First-principles data

HfTi2O6 (P-31m) by r2SCAN => enthalpy of formation -3.4 eV/atom
GaAl5O9 (gallium aluminum oxide) (C2/m, No. 12) by r2SCAN => enthalpy of formation -3.1 eV/atom
Sr3CrO5 (P4/nmm) by r²SCAN+U => enthalpy of formation -2.8 eV/atom
As2MgO6 (C2/c, No. 15) by HSE06 => enthalpy of formation -1.6 eV/atom
hafnium metal (Hf) (Amm2, No. 38) by r2SCAN => enthalpy of formation 0.1 eV/atom
CoNi6Ge (cobalt nickel germanide) (Fm-3m, No. 225) by r2SCAN => enthalpy of formation -0.1 eV/atom
CuSi (copper silicide) (Immm, No. 71) by r2SCAN => enthalpy of formation 0.1 eV/atom
CuZnSi3N5 (P21) by r2SCAN => enthalpy of formation -0.9 eV/atom
Mg5Mn2Fe3H20 (magnesium manganese iron hydride) (R3, No. 146) by r2SCAN => enthalpy of formation -0.2 eV/atom
TiRuGe (titanium ruthenium germanide) (Pnma, No. 62) by r2SCAN => enthalpy of formation -0.6 eV/atom
NaGaS2 (sodium gallium sulfide) (P3m1, No. 156) by r2SCAN => enthalpy of formation -0.9 eV/atom
InTi5O4Te2 (P4/mmm) by r2SCAN => enthalpy of formation -2.0 eV/atom